Calculated properties

ZrCo3B2 in P6/mmm by PBEsol => formation energy per atom -0.64 eV/atom
TiTaGe₂Si₂ in #22 by LDA => cell volume per atom 14.6 Å3/atom